Calculated properties

1. formation of AlCl2* and Cl* from AlCl3* on the Al/Sc-terminated Al3Sc(111) slab with I preadsorbed at an areal density of 5.2 nm⁻², surface cell area 1.16 nm²: rev-vdW-DF2 (remark: the saddle has no imaginary mode on a rigid slab; the layer rearranges into a higher form than its reference, and a lower one may exist) length of the breaking Al-Cl bond in the transition state 3.13 Å, transition-state net Bader charge of the adsorbate -0.89 e, ZPE correction to E_a,fwd -0.02 eV
2. reaction Al(hfac)Cl2* → Al(hfac)Cl* + Cl* on Al/Cu-terminated θ-CuAl2(101), hfac: hexafluoroacetylacetonate: rev-vdW-DF2 (remark: an earlier saddle may be higher) length of the breaking Al-Cl bond in the transition state 3.63 Å, modulus of the imaginary harmonic frequency of the transition structure on a rigid slab 22 1/cm, transition-state net Bader charge of the adsorbate -1.61 e, ZPE correction to E_a,fwd -0.02 eV